Calculated properties

1. InAlSb2 (indium aluminum antimonide) (P3m1): PBEsol formation energy from the elements -0.07 eV per atom
2. SrZn2As2 (strontium zinc arsenide) (P4/nmm): PBEsol formation energy from the elements -0.49 eV per atom
3. Mo2S3Te (Pmn21): rev-vdW-DF2 formation energy from the elements -0.82 eV per atom
4. Hf2Si3C5 (P3m1): SCAN formation energy from the elements -0.22 eV per atom
5. chromium niobate (I-4m2): vdW-DF-C09 formation energy from the elements -2.49 eV per atom
6. Ce2SnPbO6 (R3): PBE (remark: doubtful: it includes the strain energy of another functional's geometry) formation energy from the elements -2.42 eV per atom
7. KAs4O6Cl (P6/mmm): PBE formation energy from the elements -1.31 eV per atom
8. sodium bismuth sulfide (P4/mmm): r2SCAN formation energy from the elements -0.80 eV per atom
9. CuTa intermetallic (Cmcm): PBE (remark: doubtful: it includes the strain energy of another functional's geometry) formation energy from the elements 0.13 eV per atom
10. aluminum tantalate (Pc): PBEsol (remark: doubtful: it includes the strain energy of another functional's geometry) formation energy from the elements -3.00 eV per atom
11. MoSSe (P63mc): PBE+D3(BJ) formation energy from the elements -0.85 eV per atom
12. TaGe2 (I4/mmm): PBE formation energy from the elements -0.19 eV per atom
13. Pb2HfZrO6 (lead hafnium zirconium oxide) (P4/mmm): LDA (remark: doubtful: it includes the strain energy of another functional's geometry) formation energy from the elements -2.80 eV per atom
14. ScZnAlO4 (scandium zinc aluminum oxide) (R3m): PBEsol formation energy from the elements -2.54 eV per atom
15. scandium niobate (I-4m2): PBEsol formation energy from the elements -3.13 eV per atom
16. RbMg2BO3F2 (R32): PBE formation energy from the elements -2.81 eV per atom